DFT results

We ran r²SCAN+rVV10 on La4PtTeSe2 (P2/m) and found that its mean Bader atomic volume of lanthanum is 23.4 Å³, its mean Bader atomic volume of platinum is 36.5 Å³, its mean Bader atomic volume of tellurium is 39.6 Å³ and its mean Bader atomic volume of selenium is 33.8 Å³.

We ran r²SCAN on RaLaMgRuO$_6$ (I-4) and found that its mean Bader atomic volume of radium is 22.1 Å³, its mean Bader atomic volume of lanthanum is 18.6 Å³, its mean Bader atomic volume of magnesium is 4.6 Å³, its mean Bader atomic volume of ruthenium is 9.7 Å³ and its mean Bader atomic volume of oxygen is 12.5 Å³.

We ran r²SCAN+rVV10 on NbHTeS (R3m) and found that its mean Bader atomic volume of niobium is 12.1 Å³, its mean Bader atomic volume of hydrogen is 4.6 Å³, its mean Bader atomic volume of tellurium is 29.2 Å³ and its mean Bader atomic volume of sulfur is 23.9 Å³.

We ran r²SCAN on BaEu$_6$H$_2$Si$_3$B$_6$O$_{26}$ (P6mm) and found that its mean Bader atomic volume of barium is 24.1 Å³, its mean Bader atomic volume of europium is 14.8 Å³, its mean Bader atomic volume of hydrogen is 1.9 Å³, its mean Bader atomic volume of silicon is 2.7 Å³, its mean Bader atomic volume of boron is 1.2 Å³ and its mean Bader atomic volume of oxygen is 13.3 Å³.

We ran r²SCAN+rVV10 on CsLi2I3 (P-4m2) and found that its mean Bader atomic volume of cesium is 39.1 Å³, its mean Bader atomic volume of lithium is 4.2 Å³ and its mean Bader atomic volume of iodine is 57.8 Å³.

We ran r²SCAN+rVV10 on HTeSe$_2$ (C2/m) and found that its mean Bader atomic volume of hydrogen is 7.6 Å³, its mean Bader atomic volume of tellurium is 25.9 Å³ and its mean Bader atomic volume of selenium is 31.9 Å³.

We ran r²SCAN on CaThH$_4$ (P4/mmm) and found that its mean Bader atomic volume of calcium is 13.6 Å³, its mean Bader atomic volume of thorium is 26.2 Å³ and its mean Bader atomic volume of hydrogen is 10.0 Å³.

When SrYb(CN$_2$)Cl$_2$ (Cm) is calculated with r²SCAN, the mean Bader atomic volume of strontium is 18.0 Å³, the mean Bader atomic volume of ytterbium is 16.4 Å³, the mean Bader atomic volume of carbon is 6.3 Å³, the mean Bader atomic volume of nitrogen is 17.3 Å³ and the mean Bader atomic volume of chlorine is 30.6 Å³.